r2SCAN+rVV10 run on (OH + H)/Si(100)-(2×1) at one pair per dimer with all OH along the same edge of the row, reaction O-H* + SiH(NMe2)3 → O-SiH(NMe2)2* + HNMe2 (first ligand exchange), 1.18 nm² surface cell (remark: its k-points omit Γ, so the gap may be too wide) finished: slab LUMO energy relative to vacuum after the reaction step (any gaseous product removed) = -2.91 eV